{"compound": "H-covered Ge(111)", "system": "neutral Te atom on Ge's site, 1.25 nm² cell", "method": "rev-vdW-DF2//r²SCAN+rVV10", "remark": "r2SCAN+rVV10 missed its lab check", "surface segregation energy relative to the eighth atomic layer (negative when favoured) [eV]": 0.85, "segregation energy to the fourth atomic layer, referenced to the eighth layer (negative if favorable) [eV]": 0.03, "ΔE_seg, L8 → L1 plus desorption of that site's H as ½ H2 (negative if favourable) [eV]": -1.61}
{"compound": "amorphous In-Ga-Zn oxide (In:Ga:Zn = 1:1:2)", "system": "O vacancy holding one H (charge 0; as H on metal; the missing O was bonded to 3 In and 1 Zn; nearest metals Zn at 1.9 Å, In at 2.0 Å, In at 2.3 Å, In at 2.6 Å and Zn at 3.7 Å)", "method": "HSE06 on r²SCAN geometries", "remark": "not checked against measurements; a learned potential made the glass; it may ionize in a larger cell; this form is never the stable one in HSE06", "standard deviation σ of the entire In, Ga and H hyperfine pattern in ESR [mT]": 571.2, "second-moment width √M2 of the full In, Ga and H ESR hyperfine envelope omitting the nucleus with the largest share of M2 [mT]": 129.9, "effective fraction of the ~160-atom cell over which the spin is delocalised (participation ratio)": 0.040}
{"compound": "reaction Ir(C2H4)2(Cp)* + H* → Ir(C2H4)2* + CpH* on Ir(211)", "method": "RPBE//rev-vdW-DF2", "remark": "this method puts whole depositions too far uphill; an adsorbate's ring lies on the surface, and has nearly left its metal", "ΔE_rxn (species adsorbed separately) [eV]": -0.88}
{"compound": "otherwise H-covered diamond(001)-2×1", "system": "reaction PH2* → PH* + H* (decomposition of an adsorbed fragment; the group's H moves to a surface C atom that is bonded to its site) at the two atoms of one dimer (C-PH2 and bare C), 1.01 nm² cell", "method": "r²SCAN+rVV10", "remark": "not checked against measurements", "reaction energy (ΔE_rxn) [eV]": -1.01}
{"compound": "am-Ga2O3", "system": "O atom (bonded to 3 Ga; 2.90 Å from the defect) at an O vacancy (charge +2; the missing O was bonded to 3 Ga; nearest metals Ga at 2.1 Å, Ga at 2.1 Å, Ga at 2.2 Å, Ga at 3.1 Å and Ga at 3.1 Å)", "method": "r²SCAN", "remark": "such values missed their lab check; a learned potential made the glass", "C_Q(¹⁷O) [MHz]": 6.96, "quadrupolar asymmetry": 0.34}
{"compound": "AlN", "system": "complex formed by a Be-on-Al substitution and an Al vacancy defect, most stable geometry for each charge state", "method": "HSE06", "remark": "the spin is unsure; not checked against measurements", "hydrostatic strain-induced shift in formation energy for charge state q = -1 at ΔV/V = -1.5%, with EF at the valence band maximum [meV]": -12, "hydrostatic strain-induced shift in formation energy for charge state q = -1 at ΔV/V = +1.5%, with EF at the valence band maximum [meV]": -9, "change in defect formation energy at -2% biaxial strain in the (001) plane for charge state -1, with the Fermi level at the VBM [meV]": 120, "change in defect formation energy at +2% biaxial strain in the (001) plane for charge state -1, with the Fermi level at the VBM [meV]": -284, "formation enthalpy change of the defect in charge state -1 with uniaxial loading along [100] to -1% strain, preferred orientation, Fermi energy at the valence-band edge [meV]": 19, "formation enthalpy change of the defect in charge state -1 with uniaxial loading along [100] to +1% strain, preferred orientation, Fermi energy at the valence-band edge [meV]": -64}
{"compound": "In-Ga-Zn oxide (amorphous, 10:1:1 metal atomic ratio)", "system": "H atom (neighbours In at 1.75 Å (which has 5 O); nearest O at 2.72 and 2.82 Å) at an O vacancy holding one H (charge -1; as H on metal; the missing O was bonded to 4 In; nearest metals In at 2.0 Å, In at 2.5 Å, In at 2.5 Å, Ga at 2.7 Å and In at 3.2 Å)", "method": "r²SCAN", "remark": "such values missed their lab check, which had only other elements; a learned potential made the glass; it may ionize in a larger cell; metals trap two of the electrons, and in HSE06 such forms are almost never as stable as charge +1; includes a lasting rearrangement of the glass", "²H quadrupole coupling constant C_Q [MHz]": 0.057, "quadrupolar asymmetry": 0.03}
{"compound": "monoclinic ZrO2", "space_group": "P2_1/c", "system": "complex formed by a Sc-on-Zr substitution and interstitial H, charge +1, spin 1/2, about C1 symmetry, nucleus: O with 2 Zr at 2.18 to 2.21 Å and 1 Sc at 2.27 Å, with the most spin", "method": "r²SCAN on HSE06 geometries", "remark": "a lower, rearranged state exists", "eQV_zz/h at the ¹⁷O nucleus [MHz]": -12.1, "integrated spin magnetization in the atom's Voronoi volume [electrons]": 0.700}
{"compound": "In-Ga-Zn oxide (amorphous, 2:3:1 metal atomic ratio)", "system": "O atom (bonded to 1 In and 2 Ga; to 2 In and 2 Ga without the defect; 3.09 Å from the defect) at an O vacancy (charge 0; the missing O was bonded to 3 In; nearest metals In at 1.4 Å, In at 2.1 Å, In at 2.2 Å, Ga at 3.1 Å and Zn at 3.3 Å)", "method": "LAK on r²SCAN geometries", "remark": "such values missed their lab check; a learned potential made the glass", "C_Q(¹⁷O) [MHz]": 4.49}
{"compound": "In-Ga-Zn oxide (amorphous, 1:4:1 metal atomic ratio)", "system": "Ga atom (bonded to 4 O; 3.60 Å from the defect) at an O vacancy holding one H (charge -1; as H on metal; the missing O was bonded to 2 Ga and 1 Zn; nearest metals Ga at 1.3 Å, Ga at 1.7 Å, Zn at 2.1 Å, Ga at 3.0 Å and Ga at 3.5 Å)", "method": "HSE06 on r²SCAN geometries", "remark": "such values missed their lab check; a learned potential made the glass; metals trap two of the electrons, and in HSE06 such forms are almost never as stable as charge +1", "quadrupole interaction constant C_Q of the ⁷¹Ga nucleus [MHz]": 20.8}
{"compound": "Si2H6* → SiH3SiH2* + H* on Co/Si-terminated CoSi(100) with 3.4 preadsorbed CH2CHCH2 per nm²", "system": "simulation cell of 1.17 nm² in the surface plane", "method": "r²SCAN+rVV10//rev-vdW-DF2", "remark": "not checked against measurements; the layer rearranges into a higher form than its reference, and a lower one may exist; an adsorbed state may be short-lived; it may split as it lands; the slab's lower magnetic state isn't used", "ΔE_rxn (species adsorbed separately) [eV]": 0.06}
{"compound": "V_O near the interface of orthorhombic HfO2 with its (100) face on amorphous SiO2", "system": "0.7 Å from interface 1, on the orthorhombic HfO2 side", "method": "r²SCAN", "remark": "one site in one model; one charge is only metastable; the same calculation in HSE06 missed its lab check", "Et − EV (-1/-2, o-HfO2) [eV]": 5.14}
{"compound": "nitrogen substituting for oxygen in amorphous gallium zinc oxide with Ga:Zn = 1:2", "system": "average over 5 sites with 1 Ga and 3 Zn in the first shell of the replaced oxygen", "method": "HSE06", "remark": "a learned potential made the glass; not checked against measurements, and a related check on crystals missed; the RPA puts such levels lower in energy", "(-/+) level's depth below the conduction band minimum [eV]": 1.29}
{"compound": "atomic Br adsorbed on Sc/Si-terminated ScSi(010) (axes c < a < b)", "method": "RPBE//rev-vdW-DF2", "remark": "the same calculation in rev-vdW-DF2 missed its lab check", "binding energy to the surface (negative if bound) [eV]": -3.98, "formation energy relative to HBr(g) and H2(g) [eV]": -2.38}
{"compound": "fluorinated m-HfO2(-111) with 18.3 F/nm²", "system": "ligand transfer F* + Htfac → tfac* + HF (tfac = trifluoroacetylacetonate), which hands tfac to a top Hf atom (originally bonded to 5 F and 3 O), lateral cell area of 1.31 nm²", "method": "r²SCAN+rVV10", "remark": "the starting site has a lower form; the surface is metastable, as it has a lower form", "product-state length of the new O-Hf bond [angstrom]": 2.05}
{"compound": "MgO", "space_group": "Fm-3m", "system": "Ga on Mg's site next to a vacancy of Mg, charge -1, atom: Ga with 6 O at 1.96 to 2.14 Å, part of the defect", "method": "r²SCAN ΔSCF", "remark": "such values missed their lab check, which had only other elements", "Ga 2p BE shift referenced to the gallium-on-magnesium defect with charge +1 [eV]": -0.83, "initial-state contribution to the Ga 2p core-level shift relative to substitutional Ga on the Mg site in charge state +1 [eV]": -0.83, "Ga 2p XPS shift due to final-state effects (referenced to gallium substituting for magnesium in the +1 charge state) [eV]": 0.00}
{"compound": "aqueous equilibrium [Cu(C10H13N2O8)(H2O)]²⁻ ⇌ [Cu(C10H12N2O8)(H2O)]³⁻ + H⁺", "system": "ligand, in any protonation state: ethylenediaminetetraacetate", "method": "r²SCAN-D4/SMD//B3LYP-D4 with no outer waters and a literature proton hydration energy", "remark": "the same calculation in ωB97M-V/SMD missed its lab check; the method's mean absolute error on like measurements is 4.0 log units", "dissociation constant (pKa, 25 °C)": 12.2}
{"compound": "Si substituting for Al at the coincidence interface of IrAl(110) with O-terminated α-quartz SiO2(0001)", "system": "one solute atom per 1.27 nm², matched at 10:6 surface cells, rotated by 0°, SiO2 strained by 1.4% and -0.6%", "method": "r²SCAN", "remark": "not checked against measurements; an idealized interface, with no sites tried inside the SiO2; the partner has distorted; the host has moments that may be an artifact; the conductor would break within itself first; the fracture surfaces are metastable; the bare oxygen-rich face may have a lower form", "E_seg,FS (substitutional site in bulk IrAl, solute on the IrAl fracture surface, negative if favourable) [eV]": -1.87}
{"compound": "Mg adatom on a free-standing 1T-SnS2 monolayer containing a single top-layer S vacancy", "method": "r²SCAN+rVV10", "remark": "this method missed its lab check; a lower state that displaces an atom of the sheet isn't counted", "E_bind at the most favourable binding site, free-atom reference, positive when bound [eV]": 3.00, "energy change on moving one Mg atom from the bulk to its most stable site [eV]": -1.19, "ΔE at the most stable site, relative to an adatom on the defect-free sheet [eV]": -0.65}
{"compound": "4H-SiC", "system": "Pt-on-Si substitution, 4H polytype, charge -1, spin 3/2, on the hexagonal site of Si, about C3v symmetry, nucleus: C with 4 Si at 1.87 to 1.89 Å, 4.77 Å from the atom with the most spin, mean of 9 alike", "method": "r²SCAN on HSE06 geometries", "remark": "in a test radical the isotropic part was over 25% off the all-electron value", "¹³C isotropic hyperfine parameter a_iso [MHz]": 6.75, "dipolar ¹³C hyperfine coupling constant T (A∥ = a_iso + 2T) [MHz]": 1.09}
{"compound": "uncoated RuO2(110) substrate", "system": "ordered monolayer of the thiol C6H6S (R-SH → RS* + H*, R = phenyl, H* on a surface anion), packing density 2.55 molecules/nm², 1 per supercell", "method": "optB88-vdW on rev-vdW-DF2 geometries", "remark": "not checked against measurements; r2SCAN+rVV10's magnetism here may be an artefact; noisy by about 0.05 eV", "work function Φ of the uncoated substrate [eV]": 5.75}
{"compound": "SiF2I2* → SiF2I* + I* on the Ni/Si-terminated NiSi(010) surface (lattice parameters b < a < c)", "method": "harmonic transition-state theory on optB88-vdW//rev-vdW-DF2", "remark": "the same calculation in rev-vdW-DF2 missed its lab check on barriers", "base-10 logarithm of the forward reaction rate constant in s⁻¹ at 200 °C": 11.5, "base-10 logarithm of the forward reaction rate constant in s⁻¹ at 300 °C": 11.6, "base-10 logarithm of the forward reaction rate constant in s⁻¹ at 400 °C": 11.8, "log10 of the backward rate constant in site⁻¹ s⁻¹ at 300 °C and unit coverages": -0.8, "reactive sticking coefficient at 300 °C (log10)": -0.2}
{"compound": "Si–Si bond rupture in aqueous medium with HF as the etching species (silicon represented by the cluster SiH(SiH3)2–SiH3)", "system": "6 additional explicit waters, etchant concentration 1 mol/L, associative mechanism, alternative to the lowest-energy path located", "method": "PBE0-D3(BJ)/SMD//B3LYP-D4", "remark": "this method missed its lab check", "ΔG‡(25 °C, largest rise from reactants or any earlier minimum) [kJ/mol]": 131.5}
{"compound": "the product complex of the gas-phase protolysis Rh(MeCp)(chd) + HBr → Rh(chd)Br + MeCpH", "system": "singlet; MeCpH: 1-methylcyclopentadiene, chd: 1,3-cyclohexadiene", "method": "ωB97M-V//ωB97X-D3(BJ)", "remark": "not checked against measurements", "enthalpy relative to the separated reactants at 298 K [kJ/mol]": -33.0}
{"compound": "ethyl-to-ethylidene step CpRu(CO)2Et* → CpRu(CO)2(CHCH3)* + H* on Ru(10-15) with a precoverage of 8.9 CO per square nanometre", "system": "simulation cell of 1.69 nm² in the surface plane", "method": "optB88-vdW//rev-vdW-DF2", "remark": "the same calculation in rev-vdW-DF2 missed its lab check on clean surfaces' barriers; it binds differently on the clean surface", "change in transition-state energy from the clean surface, with both energies relative to the gas [eV]": 0.70}
{"compound": "N diffusion along the Σ11 (113)[1-10] symmetric tilt grain boundary in fcc Ag", "method": "RPBE", "remark": "the same calculation in r2SCAN missed its lab check", "activation energy for diffusion along [1-10] (including any defect formation energy) [eV]": 0.53, "activation energy for diffusion along [33-2] (including any defect formation energy) [eV]": 0.69, "minimum activation energy over directions, referenced to bulk diffusion [eV]": 0.03, "minimum Qgb plus segregation energy, relative to lattice diffusion [eV]": -0.24}
{"compound": "the reaction CH3CH2CH2CH* → CH3CH2CH2C* + H* on Al/Cu-terminated θ-CuAl2(101)", "method": "harmonic transition-state theory on RPBE//rev-vdW-DF2", "base-10 logarithm of the forward reaction rate constant in s⁻¹ at 200 °C": 1.1, "base-10 logarithm of the forward reaction rate constant in s⁻¹ at 300 °C": 3.1, "base-10 logarithm of the forward reaction rate constant in s⁻¹ at 400 °C": 4.6, "log10 of the backward rate constant in site⁻¹ s⁻¹ at 300 °C and unit coverages": 6.4}
{"compound": "Ta2N", "space_group": "P-31m", "system": "K on Ta's site, rich limits set by the pure elements or spontaneous vacancies, ignoring other compounds", "method": "RPBE on r²SCAN geometries", "remark": "not checked against measurements", "heat of solution of bulk potassium at the Ta-rich limit [eV]": 5.44, "heat of solution of bulk potassium at the N-rich limit [eV]": 4.26}
{"compound": "dissociation of adsorbed SiH2I2 into SiH2I* and I* on Si-terminated CoSi2(111) bearing 3.4 acetylacetonate per nm²", "system": "1.49 nm² cell, acac: acetylacetonate", "method": "harmonic transition-state theory on r²SCAN+rVV10//rev-vdW-DF2", "remark": "the same calculation in rev-vdW-DF2 missed its lab check on clean surfaces' barriers; the surface itself rearranges; the layer rearranges into a lower form than its reference; the layer has a lower arrangement that the search missed; counts from the reactant's rearranged layer; the top may be too high, as its layer is in a higher form than the reactant's; the barrier may be too low, as DFT didn't follow the whole path; a lower path may have been missed", "base-10 logarithm of the forward reaction rate constant in s⁻¹ at 200 °C": -1.8, "base-10 logarithm of the forward reaction rate constant in s⁻¹ at 300 °C": 0.6, "base-10 logarithm of the forward reaction rate constant in s⁻¹ at 400 °C": 2.2}
{"compound": "solid Ti(C5H4tBu)2Cl2", "system": "molecular crystal, P212121, Z = 4 (primitive cell)", "method": "rev-vdW-DF2", "remark": "this method missed its lab check on differences between like compounds; this functional's sublimation energies depend on the pseudopotentials", "static-lattice sublimation energy [kJ/mol]": 145.6, "ΔH_sub(298 K) [kJ/mol]": 140.5, "static sublimation energy without molecular relaxation [kJ/mol]": 150.9, "energy change on relaxing an isolated molecule from its crystal geometry [kJ/mol]": -5.3}
{"compound": "ordered Hf0.5Zr0.5O2", "space_group": "P2_1", "system": "interstitial Au, ordered phase of the alloy", "method": "DD-RSH-CAM", "remark": "a lower state may be missing; the carriers may be the host's own; a charge may not be stable; a further charge may be stable; this method missed its lab check", "upper limit of the stable charge-state range [e]": 4}
{"compound": "amorphous SiO2 surface model (OH coverage = 4.1 nm⁻²)", "system": "band of the rock of CH2 bonded to C and N (mixed with the rock of CH3 bonded to C; one mode per cell) at the reacting site after the step (O)2Hf(NEtMe)2* + H2O → (O)2Hf(NEtMe)(OH)* + HNEtMe (earlier: Hf(NEtMe)4 binds at O-H and loses NEtMe as HNEtMe, then the grafted group loses NEtMe as HNEtMe to another O-H), lateral cell size 1.5 nm²", "method": "r²SCAN+rVV10", "remark": "one small patch, and a learned potential made the glass; the product may have lower forms", "band composition (share of the assigned motion) [%]": 46}